CHCHCHCHCHC adsorbed on Rh(111)
functional: rev-vdW-DF2
shortest C-Rh distance (adsorbate C, surface Rh): 1.96 Å
longest C-C bond length in the adsorbate: 1.47 Å

CH₃CCHC(CH₃)O on the Al/Rh-terminated (110) surface of RhAl
functional: rev-vdW-DF2
shortest C-Rh distance (adsorbate C, surface Rh): 2.08 Å
shortest C-Al distance (adsorbate C, surface Al): 2.46 Å
shortest O-Al distance (adsorbate O, surface Al): 1.86 Å
longest C-C bond length in the adsorbate: 1.53 Å
internal C-O bond length of the adsorbate: 1.29 Å